crystal, space group, system, functional, remark, energy relative to the R3m structure [meV/atom]
NbS2 (niobium disulfide), "Pa-3, #205", -, LDA (VWN), doubtful: it includes the strain energy of another functional's geometry, 407.4
InN, F-43m, -, PBEsol, -, 4.06
wurtzite mercury sulfide, -, -, vdW-DF3-opt2, doubtful: it includes the strain energy of another functional's geometry, 0.23
moissanite-6H (silicon carbide), -, started as P63mc (form 2), LDA, doubtful: it includes the strain energy of another functional's geometry, -0.85
WO2, I41/amd, -, r²SCAN+rVV10, doubtful: it includes the strain energy of another functional's geometry, 164.3
wurtzite-derived orthorhombic zinc tin nitride, "Pna21, #33", -, rev-vdW-DF2, -, -104.8
CaInI3, "Cmcm, #63", -, vdW-DF3-opt1, -, -103.1
SrBi2S4, R-3m, -, r²SCAN+D3(BJ), -, -198.8
FeCu2Al4, "R-3m, #166", -, OFR2, doubtful: it includes the strain energy of another functional's geometry, -41.12
SrNiPdSi, P-3m1, -, WC, doubtful: it includes the strain energy of another functional's geometry, -1.87
AgBiTe2 (silver bismuth telluride), "R-3m, #166", started as P-3m1, PBEsol, -, -184.7
Sr2RhZn, P21/m, -, TM, doubtful: it includes the strain energy of another functional's geometry, 40.76